Computed values

Zn2GeSiAs4 in I-4 | HSE06 | calculated bandgap 1.44 eV
Al4O3 in Pmc2_1 | r²SCAN+rVV10 | calculated bandgap 0.00 eV
Hf15Sr16PoO48 in P-1 | r²SCAN0 | calculated bandgap 5.46 eV
Al2GaBO6 in Pnma | HSE06 | calculated bandgap 6.36 eV
Pd2Ru5 in R-3m | r2SCAN | calculated bandgap 0.00 eV
Lu17Ga18HfO53N in P3m1 | HSE06 | calculated bandgap 3.46 eV
Al23SnB8N32 in P1 | r2SCAN | calculated bandgap 1.43 eV
Pt17AgS36 in P-3m1 | HSE06+D3 | calculated bandgap 0.00 eV
Zn2Be3Ge2Si3N10 in Pmc21 | HSE06 | calculated bandgap 4.45 eV
AlInO3 in Pnma, start: r²SCAN | GW (G0W0 from r²SCAN) | calculated bandgap 5.28 eV
BeTm2O4 in Pnma | HSE06 (remark: 4f levels left out) | calculated bandgap 5.79 eV
Zr3MgLi4N6 in Cm | r2SCAN | calculated bandgap 2.23 eV